| Compound | Symmetry | Method | abs. cross section per particle volume (small sphere in water, 400–700 nm) [μm²/μm³] | abs. cross section per particle volume (small sphere in water, 700–1350 nm) [μm²/μm³] |
|---|---|---|---|---|
| BaTiTe<sub>3</sub> | C222<sub>1</sub>, #20 | r2SCAN+rVV10 | 14 | 5.0 |
| Sc<sub>2</sub>Ni<sub>3</sub>Si<sub>2</sub> | Pbam, #55 | DFT (r2SCAN) | 14 | 3.7 |
| BaMgSn3 | I-4m2 | DFT (r2SCAN) | 12 | 4.1 |
| MgRh<sub>2</sub>In | Fm-3m, #225 | DFT (r2SCAN) | 20 | 7.0 |
| Mg<sub>3</sub>Sn<sub>2</sub> | R-3c, #167 | DFT (r2SCAN) | 5.6 | 1.3 |
| ScAgGaSn | Pmmm | DFT (r2SCAN) | 14 | 4.8 |
| SmScGe | I4/mmm | DFT (r2SCAN) | 16 | 4.5 |
| Y<sub>5</sub>Zn<sub>2</sub>Sn | I4/mcm, #140 | DFT (r2SCAN) | 24 | 6.6 |
| BaPtAgBi<sub>2</sub> | P4/nmm, #129 | r2SCAN+rVV10 | 17 | 8.3 |
| Ti<sub>2</sub>Ni<sub>2</sub>SnSb | R3m, #160 | DFT (r2SCAN) | 9.4 | 1.6 |
| Ni<sub>2</sub>SiP | Pmmn, #59 | DFT (r2SCAN) | 20 | 7.1 |
| Yb<sub>2</sub>PdGe<sub>6</sub> | Amm2, #38 | DFT (r2SCAN) | 16 | 4.2 |
| Pd12GeBi3 | P4/mmm | DFT (r2SCAN) | 12 | 3.3 |
| FeRuIrAl | F-43m, #216 | DFT (r2SCAN) | 8.2 | 5.0 |
| Ca<sub>2</sub>Au<sub>3</sub>Ge | Pmm2, #25 | DFT (r2SCAN) | 22 | 9.4 |
| Pd<sub>4</sub>Au<sub>2</sub>Zn<sub>3</sub> | C2/m, #12 | DFT (r2SCAN) | 24 | 4.5 |